When InGaCl2Br2 in C2/m (-1% equibiaxial strain in (100)) is calculated with LDA, the E_strained − E_unstrained is 0.988 meV per atom and the avg. in-plane stress (+ = tension) is -0.649 GPa.
When Na2LiAlH6 in Fm-3m (-2% [110] uniaxial strain) is calculated with PET-OMAD-S (machine-learned potential), the E_strained − E_unstrained is 0.892 meV per atom and the tension-positive uniaxial stress is -1.503 GPa.
We ran GFN1-xTB (tight binding) on CoNiSi4 in R-3m (+0.75% [11-20] uniaxial strain) and found that its E_strained − E_unstrained is 0.244 meV per atom and its tension-positive uniaxial stress is 0.697 GPa.
When mohite (Cu2SnS3) (+2% equibiaxial strain in (001)) is calculated with LDA, the E_strained − E_unstrained is 7.180 meV per atom and the avg. in-plane stress (+ = tension) is 2.971 GPa.
When BaSrTi2O6 in Amm2 (ε = +3% along [010], all other strain components zero) is calculated with rigid-ion Morse (force field) (remark: doubtful), the E_strained − E_unstrained is 7.442 meV per atom and the tension-positive uniaxial stress is 6.083 GPa.
We ran PET-OMat-S (machine-learned potential) on HfVO4 in I-4m2 (-3% equibiaxial strain in (001)) and found that its E_strained − E_unstrained is 18.73 meV per atom and its avg. in-plane stress (+ = tension) is -7.562 GPa.
When GeSn2N4 in P21/m (-2% [001] uniaxial strain) is calculated with PBEsol, the E_strained − E_unstrained is 2.212 meV per atom and the tension-positive uniaxial stress is -2.090 GPa.
When B2 MgSc in Pm-3m (+1.6% [110] uniaxial strain) is calculated with PET-MAD-S 1.6 (machine-learned potential), the E_strained − E_unstrained is 1.501 meV per atom and the tension-positive uniaxial stress is 1.290 GPa.